First-principles data

According to optB88-vdW, the point defect Sb_Sn^{0} in Sr3Sn4Sb [I4/mcm] (32-atom supercell) has an electronic density of states near the Fermi level (within about 0.4 eV) of 0.448 states/eV per atom.